Calculated properties

* TS of the addition reaction MoO2Br2(g) + NH3(g) → Mo(NH2O)(OH)Br2(g), step 2 of the 2-step triplet mechanism: ωB97X-D3(BJ) H-N distance (bond that the reaction breaks) 1.15 Å, H-N Mayer bond order (bond that the reaction breaks) 0.70, H-O distance (bond that the reaction forms) 1.39 Å, H-O Mayer bond order (bond that the reaction forms) 0.30, N-O distance (bond that the reaction forms) 1.40 Å, N-O Mayer bond order (bond that the reaction forms) 1.03